{"formula": "cubic O9Si2Sr6Te", "sg": "Fm-3m", "xc": "HSE06 hybrid DFT", "electron Fermi-surface complexity factor calculated with the HSE06 hybrid functional": 1, "smallest principal electron effective mass (HSE06) [m_e]": 0.45, "me* (HSE06, heaviest direction) [m_e]": 0.45, "HSE06 minimum direct CB1–CB2 splitting near the CBM [eV]": 0.26, "assured n-type complexity factor calculated with the HSE06 hybrid functional": 1, "assured electron density-of-states effective mass (HSE06) [m_e]": 0.41}
{"formula": "hexagonal Pd2STe3", "sg": "P6_3/mmc", "xc": "r2SCAN+rVV10", "volumetric mass density [g/cc]": 7.61, "energy relative to the most stable decomposition products [meV per atom]": 48, "atomisation energy per atom [eV per atom]": 3.55, "density of states at the Fermi energy [per eV per atom]": 0.59}
{"formula": "tetragonal CsGa4Ge2Ir", "sg": "P4/mmm", "xc": "r2SCAN+rVV10", "modulus of elasticity in shear [GPa]": 18, "E-modulus [GPa]": 46}
{"formula": "monoclinic As3GeHf3NbO18", "sg": "Cm", "xc": "r2SCAN meta-GGA", "cell volume per atom [Å³ per atom]": 14}
{"formula": "orthorhombic In2PbS4", "sg": "Pnma", "expt.": "In2PbS4 (monoclinic): density = 5.23 g/cm³ (calculated from X-ray cell)", "xc": "r2SCAN+rVV10", "volumetric mass density [g/cc]": 6.04, "energy relative to the most stable decomposition products [meV per atom]": -7, "atomisation energy per atom [eV per atom]": 3.73}
{"formula": "tetragonal Bi2CuNd", "sg": "P4/nmm", "case": "(113) face", "xc": "r2SCAN+rVV10", "surface energy σ [J/m^2]": 0.9}
{"formula": "Zr26N27", "sg": "Fm-3m", "xc": "DFT-LDA", "net magnetization [Bohr magnetons per atom]": 0.0}
{"formula": "orthorhombic O5Sr2TiZn", "sg": "Ima2", "xc": "r2SCAN meta-GGA", "net magnetization [Bohr magnetons per atom]": 0.0}